Crystal  Symmetry  Method  Interband contribution to ε_2 at 3 eV  Interband contribution to ε_2 at 5 eV
Nb₄SnC₂N  P6̄m2  DFT (r2SCAN)  15  11